{"formula": "Ag6Hf3TiZr2", "sg": "Cmm2, orthorhombic", "xc": "r2SCAN", "transverse acoustic velocity vT in polycrystalline form [km/s]": 2.284, "θD^el [K]": 284.3}
{"formula": "Ir2Ta3Zr3", "sg": "R32, rhombohedral", "xc": "PET-OMat-S (machine-learned potential)", "transverse acoustic velocity vT in polycrystalline form [km/s]": 2.126, "θD^el [K]": 268.7}